DFT results

Crystal; Space group; System; Functional; Remark; Result
LiAg2CeF6; Fm-3m, no. 225; -; r2SCAN+U; the magnetic order is undecided; "max. atomic moment 0.72 Bohr magnetons; saturation magnetic polarisation Js 0.06 T; magnitude of the spin polarization at the Fermi level 89 %; E(lowest non-FM order) − E(FM) 1 meV per magnetic atom"
BiTh2O2; I4/mmm, no. 139; -; r2SCAN; -; "rigidity modulus 56 GPa; modulus of elasticity in tension 145 GPa"
tetragonal Mo5Si3; I4/mcm; (301) surface; r2SCAN; -; work function φ 4.42 eV
KLuGa2S5; P-4m2; -; r2SCAN+rVV10; -; volume per atom 22.4 A^3/atom
ZnBe3Te4; P3m1, no. 156; -; DD-RSH-CAM with spin-orbit coupling; -; calculated VBM–CBM gap 2.36 eV
UPt7Ag2; C2/m; -; r2SCAN; -; magnetic moment per atom 0.00 μB/atom
Li4RhH4F; I4/m; -; r2SCAN+rVV10; -; "theoretical density 2.55 g/cm3; ΔE vs. competing phases 183 meV per atom; cohesive energy per atom 3.09 eV/atom"
Mg2ZnS3; Cc, no. 9; (010)-oriented surface; r2SCAN; -; surface energy σ 0.60 J m⁻²
Li2LaAlTe4; I-42m, no. 121; -; r2SCAN+rVV10; -; calculated VBM–CBM gap 1.32 eV
Y4ON; P21/m, no. 11; -; revTPSS; -; "theoretical density 5.39 g/cm3; density of states at the Fermi energy 0.71 per eV per atom"
NbO(PO4); P4/n; -; r2SCAN; -; "theoretical density 4.00 g/cm3; ΔE vs. competing phases -37 meV per atom; cohesive energy per atom 6.12 eV/atom"
Co5Ni2; C2/m, no. 12; (112)-oriented surface; r2SCAN; -; r²SCAN adsorption energy E_ads of molecularly adsorbed H2S -0.66 eV
Hf6OsTe2; P-62m; -; r2SCAN; -; "weighted surface energy γ̄ (Wulff shape) 1.34 J m⁻²; fractional area of the dominant set of symmetry-equivalent faces on the Wulff polyhedron 54 %; Wulff shape flatness 1; elongation of the equilibrium crystal shape 1.42; particle sphericity from the Wulff construction 0.93; 5 nm particle formation energy -0.269 eV/atom"
PtTi15O32; Fmmm, no. 69; -; r2SCAN; -; bulk modulus B0 235 GPa
Mn5Sc3Ti4O16; P2/m, no. 10; -; r2SCAN; the magnetic order is undecided; magnetic moment per atom 0.07 μB/atom
Cs4NaSnWO3F9; R3m, no. 160; (10-14)-oriented surface; r2SCAN; perhaps lowered by a distortion; surface energy σ 0.34 J m⁻²
CuAl3TeS4; P1, no. 1; -; the study of doping limits (r2SCAN, against HSE06's band edges); -; "p-type doping limit relative to the valence band maximum 1.04 eV; n-type doping limit (E_CBM − EF) 1.19 eV; doping limit (lesser of n-type and p-type) 1.04 eV"
Ag16Mg7SnGe8Se32; P1; -; HSEsol; -; volume per atom 25.2 A^3/atom
ScHf2Ti6N9; R-3, no. 148; (11-26)-oriented surface; r2SCAN; -; work function φ 2.42 eV
RbCuZrSeS2; Cmcm, no. 63; -; HSE06; -; volume per atom 24.2 A^3/atom
lead monosulfide (PbS); Pnma, no. 62; neutral S-site vacancy, S-rich; r2SCAN+rVV10; -; formation energy 2.37 eV
Dy2Mn3Sb3O14; C2/m, no. 12; -; r2SCAN+U; "4f moments left out; the magnetic order is undecided"; "max. atomic moment 4.30 Bohr magnetons; saturation magnetic polarisation Js 0.18 T; E(lowest non-FM order) − E(FM) -2 meV per magnetic atom"
La7Cu8RhO16; P-1, no. 2; -; r2SCANh; -; "calculated lowest direct bandgap 1.97 eV; theoretical density 5.59 g/cm3; ΔE vs. competing phases 48 meV per atom"
Zr6O11; Pmm2, no. 25; (001)-oriented surface; r2SCAN; may be polar; surface energy σ 1.54 J m⁻²